Calculated properties

Formula	Symmetry	Case	Functional	Remark	Result
InGa3Al2N6	P31m	(10-10) surface, 14.5 Å film	DFT-PBEsol	-	valence band maximum below the vacuum level 6.00 eV
Ba3Ca	P-6m2	(11-20) surface, 8.4 Å film	WC	doubtful: a label or description may not fit the structure that was computed	N(E) within ~0.2 eV of E_F 1.600 states/eV per atom
MnBaS2O8	R-3	-	TASK	-	maximum local spin moment 4.689 μ_B
Co5Si	P4/mmm	-	PET-OMat-S (machine-learned potential)	-	formation enthalpy -0.14 eV atom⁻¹
AuO	P2_1/c	-	DFT-PBEsol	-	average volume per atom 14.5 Å^3/atom
L12 Pd3Mn(111) surface	Pm-3m	d_slab = 11.1 Å	DFT-PBEsol	doubtful	N(E) within ~0.2 eV of E_F 0.988 states/eV per atom
Sn4Zn	C2/c	-	DFT-r2SCAN	-	N(E) within ~0.4 eV of E_F 0.459 states/eV per atom
hcp Ag	P63/mmc	Li substituting for Ag, 1 in 36	DFT-r2SCAN	-	N(E) within ~0.4 eV of E_F 0.265 states/eV per atom
MoNbSi(001) surface	Pnma	d_slab = 8.0 Å	DFT-HSE06	doubtful: it includes the strain energy of another functional's geometry	surface energy per unit area 2.65 J m-2
HfZrC	P3m1	(11-20) surface, 4.9 Å film	DFT-HSE06	-	vacuum work function 3.10 eV
CaRuO4	I41	-	revM06	doubtful	theoretical max. energy gap near E_F 4.116 eV
Cd4HgO5	I4/m	(001) surface, 9.4 Å film	N12	doubtful	vacuum work function 4.78 eV